one Ca atom on a free-standing 1H-MoSe2 sheet with a MoSe3 vacancy complex cut from the top side, three Se neighbours of the missing Mo being absent by rev-vdW-DF2 on r²SCAN+rVV10 geometries (remark: not checked against measurements; the saddle is unconfirmed; leaving the opening costs more) → crossing barrier from the upper face to the lower face, with the landed adatom as initial state 1.04 eV, ΔE‡ for upward passage through the sheet, relative to the landing site on the lower face 0.60 eV
single Nb atom on Se-deficient freestanding monolayer InSe, one Se atom removed from the top surface by r²SCAN+rVV10 (remark: not checked against measurements; a trap on the path costs more to leave; from below, a trap on the path costs more to leave; the highest hop lies on one face, not in the crossing; assumes that the spin changes freely) → crossing barrier from the upper face to the lower face, with the landed adatom as initial state 1.57 eV, ΔE‡ for upward passage through the sheet, relative to the landing site on the lower face 0.63 eV
one Ca atom on free-standing monolayer 1H-MoS2 with Re in place of one Mo by rev-vdW-DF2 on r²SCAN+rVV10 geometries (remark: not checked against measurements) → permeation barrier across the sheet, referenced to the landing site 5.65 eV
one Pt atom on free-standing monolayer 1H-MoS2 with one S vacancy in the upper face, at 4% biaxial tension by HSE06+rVV10 on r²SCAN+rVV10 geometries (remark: not checked against measurements) → crossing barrier from the upper face to the lower face, with the landed adatom as initial state 3.59 eV, ΔE‡ for upward passage through the sheet, relative to the landing site on the lower face 0.70 eV
one lead atom on free-standing monolayer 1H-MoS2 with oxygen in place of one sulfur of the upper face by r²SCAN+rVV10 (remark: not checked against measurements; assumes that the spin changes freely) → crossing barrier from the upper face to the lower face, with the landed adatom as initial state 7.02 eV, ΔE‡ for upward passage through the sheet, relative to the landing site on the lower face 6.81 eV
single V atom on freestanding 1H-WS2 monolayer with two adjacent S column vacancies (four S atoms missing) by rev-vdW-DF2 on r²SCAN+rVV10 geometries (remark: not checked against measurements; leaving the opening costs more) → permeation barrier across the sheet, referenced to the landing site 1.87 eV
single Sc atom on freestanding 1H-MoTe2 monolayer with one Te vacancy in the top Te layer by RPBE on r²SCAN+rVV10 geometries (remark: not checked against measurements) → crossing barrier from the upper face to the lower face, with the landed adatom as initial state 3.29 eV, ΔE‡ for upward passage through the sheet, relative to the landing site on the lower face 0.21 eV
free-standing defect-free H-phase MoS2 monolayer with one In adatom, at 6% biaxial tensile strain by HSE06+rVV10 on r²SCAN+rVV10 geometries (remark: not checked against measurements) → permeation barrier across the sheet, referenced to the landing site 2.96 eV
free-standing defect-free H-phase WSe2 monolayer with one Cr adatom, at 6% biaxial tensile strain by rev-vdW-DF2 on r²SCAN+rVV10 geometries (remark: not checked against measurements; the top is a crossing of two electronic states; a trap on the path costs more to leave) → permeation barrier across the sheet, referenced to the landing site 0.40 eV
one hafnium atom on free-standing monolayer 1H-TaS2 with oxygen in place of one sulfur of the upper face by RPBE on rev-vdW-DF2 geometries (remark: not checked against measurements) → crossing barrier from the upper face to the lower face, with the landed adatom as initial state 2.88 eV, ΔE‡ for upward passage through the sheet, relative to the landing site on the lower face 2.51 eV
free-standing defect-free H-phase WSe2 monolayer with one Na adatom, at 2% biaxial tensile strain by rev-vdW-DF2 on r²SCAN+rVV10 geometries (remark: not checked against measurements) → permeation barrier across the sheet, referenced to the landing site 5.02 eV
single Cl atom on a pristine freestanding 1H-WSe2 monolayer by HSE06-D3(BJ) on r²SCAN+rVV10 geometries (remark: r2SCAN+rVV10 missed the one such barrier measured; bonds of the sheet break open; new bonds form within the sheet; the atom probably desorbs more easily than it passes; partly strain, at r2SCAN+rVV10's lattice constant) → activation energy for crossing the sheet from the site where it lands 6.37 eV